DFT results

SevenNet-0 (machine-learned potential) predicts that InNiSb (No. 216) has a heat of formation of -0.2 eV per atom. DFT (PBEsol) predicts that TaW2SiMo2 (I4/mmm) has a heat of formation of 0.0 eV per atom. DFT (PBEsol) predicts that AgCu2AsSe3S (No. 8) has a heat of formation of -0.1 eV per atom. HSE06 hybrid DFT gives Hg2ZnTe3 (No. 164) (remark: doubtful: it includes the strain energy of another functional's geometry) a heat of formation of -0.1 eV per atom. optB88-vdW gives ordered MoReS2.5Te1.5 (No. 156) (remark: doubtful: it includes the strain energy of another functional's geometry) a heat of formation of -0.4 eV per atom. r2SCAN meta-GGA gives Sc2BiSb (No. 187) a heat of formation of -1.0 eV per atom. TM predicts that ErPtO2 (R-3m) (remark: doubtful: it includes the strain energy of another functional's geometry) has a heat of formation of -2.0 eV per atom. DFT-LDA predicts that Sr2CaSn3O9 (Pm) (remark: doubtful: it includes the strain energy of another functional's geometry) has a heat of formation of -2.7 eV per atom. HSE06 hybrid DFT predicts that Cs2K2CdAsP (No. 166) (ordered R-3m structure with 0% unlike-atom pairs) has a heat of formation of -0.4 eV per atom. DFT (PBEsol) gives HfB12 (Fm-3m) a heat of formation of -0.2 eV per atom. DFT-LDA gives InGa3N3Sb (Cm) (remark: doubtful: it includes the strain energy of another functional's geometry) a heat of formation of -0.3 eV per atom. revTPSS gives WGaCl6 (No. 216) (remark: doubtful: it includes the strain energy of another functional's geometry) a heat of formation of -0.7 eV per atom.